First-principles data

| Formula | Space group | Functional | Electron effective mass m* [m_0] |
|---|---|---|---|
| K3La2YO6 | C2/m | r2SCAN | 0.82 |
| Pr₂H₂SeS | P3̄m1, trigonal | r2SCAN | 0.39 |
| Cs4TlSbCl12 | I41/amd | r²SCAN+rVV10 | 0.86 |
| RbAu(SO₄)₂ | P1̄, triclinic | r2SCAN | 20.00 |
| SrLaNiTaO₆ | Cm, monoclinic | r²SCAN+U | 3.30 |
| MgIn2Se2S2 | R-3m | r²SCAN+rVV10 | 0.18 |
| nickel hexathiohypodiphosphate | C2/m, monoclinic | r²SCAN+rVV10 | 3.50 |
| K₂Tl₂CrCl₆ (potassium thallium chromium chloride) | C2/m, monoclinic | r²SCAN+U+rVV10 | 2.00 |
| U₂Sn₂S₇ (uranium tin sulfide) | Imm2, orthorhombic | r2SCAN | 13.00 |
| C14H10N2NiO4S4 | P-1 | r²SCAN+rVV10 | 1.30 |
| LaBiO₄ (lanthanum bismuth oxide) | C2/c, monoclinic | r2SCAN | 0.47 |
| lanthanum copper oxytelluride | P4/nmm, tetragonal | r2SCAN | 0.48 |
| Na₃TbMo₂O₆ (sodium terbium molybdenum oxide) | C2/m, monoclinic | r²SCAN+U | 0.45 |
| BaScReO₆ (barium scandium rhenium oxide) | P312, trigonal | r2SCAN | 2.10 |
| KWO(P2O7) | P21/c | r²SCAN+U | 13.00 |
| Rb₂CaSn₂S₄ (rubidium calcium tin sulfide) | C2/m, monoclinic | r²SCAN+rVV10 | 0.43 |
| TmCuB₅O₁₀ | Ibam, orthorhombic | r2SCAN | 45.00 |
| ordered Na₁.₅Li₀.₅SnO₃ | C2/m, monoclinic | r2SCAN | 0.38 |
| Ba8As5H | I-4 | r²SCAN+rVV10 | 1.70 |
| Rb₃HIBr | C2/m, monoclinic | r²SCAN+rVV10 | 0.67 |
| pyrochlore Mn₂Sc₂O₇ | - | r²SCAN+U | 0.99 |
| RbHgMnBr₅ (rubidium mercury manganese bromide) | C2/c, monoclinic | r²SCAN+U+rVV10 | 0.62 |
| Rb2NaPaTe4 | P2/m | r²SCAN+rVV10 | 8.90 |
| RaLuAgS3 | C2/m | r2SCAN | 0.47 |
| TlCaCo₂Cl₈ (thallium calcium cobalt chloride) | P1̄, triclinic | r²SCAN+U+rVV10 | 14.00 |
| monoclinic lanthanum scandium borate | C2/c, monoclinic | r2SCAN | 39.00 |
| NaZnCrCl₆ (sodium zinc chromium chloride) | P3̄1c, trigonal | r²SCAN+U | 23.00 |
| Co(VO)₂(PO₄)₂ | P2₁/c, monoclinic | r²SCAN+U | 6.00 |
| Tl3MnBr5 | I4/mcm | r²SCAN+U+rVV10 | 1.30 |
| La3MnO6 | Cmc21 | r²SCAN+U | 16.00 |
| Rb₃AuBr₆ (rubidium gold bromide) | Immm, orthorhombic | r²SCAN+rVV10 | 1.50 |
| Sr₂SnO₂S₂ | C2/m, monoclinic | r2SCAN | 0.72 |